DFT results

Within PBE, body-centered cubic Au (remark: doubtful) is found to have a density of states within about 0.2 eV of the Fermi level of 0.280 states/eV per atom.
Ta2W2C3N (Fmm2) (-4.5% biaxial strain in the (001) plane) was studied in PBEsol, where its density of states within about 0.2 eV of the Fermi level equals 0.338 states/eV per atom.